First-principles data

HSE06 gives the (101) surface plane of BiF₂Sr₂ [I4/mmm, tetragonal] (11.6 Å thick) (remark: doubtful: it includes the strain energy of another functional's geometry) a surface energy of 0.6 J/m².